Calculations on NiPdSi4 (P4/mmm, No. 123) with GGA-PBEsol yield a volume of 14.5 Å³/atom.